{"formula": "AlAu", "sg": "P21/m", "xc": "r²SCAN", "compression modulus [GPa]": 119}
{"formula": "NiRu2Ti", "sg": "P4/mmm", "xc": "MACE-MPA-0 (machine-learned potential)", "compression modulus [GPa]": 199}
{"formula": "In4AuNi2", "sg": "R-3m", "xc": "SevenNet-l3i5 (machine-learned potential)", "compression modulus [GPa]": 78}
{"formula": "Pb6AgBa", "sg": "P4/mmm", "xc": "GGA-PBEsol", "compression modulus [GPa]": 41}
{"formula": "V4Ta3", "sg": "I4/mmm", "xc": "GGA-PBEsol", "compression modulus [GPa]": 200}
{"formula": "SnLa4PTe2", "sg": "P2/m", "xc": "r²SCAN", "compression modulus [GPa]": 57}
{"formula": "niobium disulfide (NbS2)", "sg": "P63/mmc", "case": "initial space group P63/mmc", "xc": "r2SCAN+D3(BJ)", "compression modulus [GPa]": 52, "lab value": "NbS2 (phase not stated): bulk modulus = 57 GPa"}
{"formula": "Zr3W2C5", "sg": "R-3m", "xc": "PET-OMat-S (machine-learned potential)", "compression modulus [GPa]": 263}
{"formula": "Ga4NiFe2Y", "sg": "R-3m", "xc": "GGA-PBEsol", "compression modulus [GPa]": 124}
{"formula": "HfCoMnSi2", "sg": "I-4m2", "xc": "MACE-MPA-0 (machine-learned potential)", "remark": "doubtful: it relaxed to a cell whose proportions differ from the given one's by over 8%", "compression modulus [GPa]": 164}
{"formula": "C10H4F2O2Te", "sg": "Pnma", "xc": "r2SCAN+D3(BJ)", "compression modulus [GPa]": 11}
{"formula": "Hg3MgS2TeSe", "sg": "Pm", "xc": "PET-OMat-S (machine-learned potential)", "compression modulus [GPa]": 42}